First-principles data

Compound	Case	Theory	Shortest Li–C distance among the neighbors of Li and of its initial site [angstrom]	Radial force constant for the shortest Li–C contact (counting C atoms neighbouring Li or its unrelaxed site) [eV/Å²]	Distance r(Li–C) for the 2nd to 3rd nearest of the C atoms adjacent to Li or to its site before relaxation [angstrom]	Spring constant for stretching between lithium and each of the 2nd through 3rd closest carbon atoms adjacent to it or to its initial position [eV/Å²]	Interatomic distance from Li to each of its 2 nearest Si among the neighbours of Li and of its original site [angstrom]	Li–Si bond-stretching force constant k (2 closest Si among the neighbours of Li and of its original site) [eV/Å²]
4H-CSi	Li_C, 4H, Li_C(k), q = +3, Li atom relaxed off-site, akin to an Li_i–vacancy complex	r2SCAN	1.93	4.9	1.95	4.3	2.30	4.7